DFT results

Compound	Symmetry	Functional	Calculated smallest direct gap [eV]
AlSc6N7	R-3	GW (G₀W₀@HSE06)	2.585
AlWO4	C2/m	AM05	1.137